compound	symmetry	functional	maximum longitudinal piezoelectric stress coefficient [C/m2]	piezoelectric voltage coefficient g33 along the direction of its maximum [mV m/N]	hydrostatic piezoelectric coefficient dh [pC/N]	max. k_t² [%]	max. thickness-shear k² [%]	maximum effective transverse piezoelectric coefficient e31,f [C/m2]
Hf2ZrGeO8	No. 121	r2SCAN meta-GGA	2.50	181.0	0.0	10.0	78.2	8.42